Calculated properties

| Formula | Space group | System | Method | Result |
|---|---|---|---|---|
| Ni2Al3 | P-3m1 | Cr migration by the vacancy mechanism, on Al's site, paired with a vacancy of Al | DFT-r2SCAN | net Bader charge of the Cr atom in the transition state 0.60 e; magnetic moment of Cr at the transition state 3.15 Bohr magnetons; transition-state relaxation volume -1.0 Å3; closest Cr-Ni contact in the saddle-point configuration 2.47 Å; closest Cr-Al contact in the saddle-point configuration 2.71 Å |
| cubic TaC | Fm-3m, no. 225 | interstitial Cr (Cr<sub>i</sub>) diffusion | DFT-r2SCAN | chromium Bader net charge in the minimum-energy state 0.74 e; Cr magnetic moment in the lowest-energy configuration 0.85 Bohr magnetons; defect relaxation volume in the ground state 18.5 Å3; shortest Cr-C distance in the lowest-energy state 1.92 Å; shortest Cr-Ta distance in the lowest-energy state 2.32 Å |
| one Cr atom on free-standing pristine monolayer 1H-WSe<sub>2</sub>, at 2% biaxial tension | - | where it lands | r²SCAN+rVV10 | QTAIM charge of Cr 0.49 e; Hirshfeld spin population of Cr, N↑ − N↓ 4.94 Bohr magnetons; total spin moment of the cell 6 Bohr magnetons; closest Cr–Se distance 2.62 Å |
| cubic TiN | Fm-3m, no. 225 | Cr interstitial | DFT-r2SCAN | q<sub>Bader</sub>(Cr) 0.74 e; magnetic moment on the Cr atom 0 Bohr magnetons; V<sub>rel</sub> 17.9 Å3; nearest Cr–N separation 1.85 Å; nearest Cr–Ti separation 1.93 Å |
| one Cr atom on free-standing pristine monolayer 1H-MoS<sub>2</sub>, at 2% biaxial tension | - | where it lands | r²SCAN+rVV10 | QTAIM charge of Cr 0.96 e; closest Cr–S distance 2.37 Å; closest Cr–Mo distance 2.89 Å |
| hexagonal NbSi<sub>2</sub> | P6<sub>2</sub>22, no. 180 | interstitial Cr (Cr<sub>i</sub>) diffusion | DFT-r2SCAN | net Bader charge of the Cr atom in the transition state -0.35 e; magnetic moment of Cr at the transition state 0.31 Bohr magnetons; transition-state relaxation volume 19.7 Å3; closest Cr-Si contact in the saddle-point configuration 2.13 Å; closest Cr-Nb contact in the saddle-point configuration 2.42 Å |
| trigonal Ta<sub>2</sub>N | P-31m, no. 162 | Cr substituting for Ta | DFT-r2SCAN | q<sub>Bader</sub>(Cr) 0.73 e; magnetic moment on the Cr atom 2.48 Bohr magnetons; V<sub>rel</sub> -3.1 Å3; nearest Cr–N separation 2.07 Å |
| cubic HfN | Fm-3m, no. 225 | Cr substituting for Hf | DFT-r2SCAN | q<sub>Bader</sub>(Cr) 1.31 e; magnetic moment on the Cr atom 3.14 Bohr magnetons; V<sub>rel</sub> -2.1 Å3; nearest Cr–N separation 2.19 Å |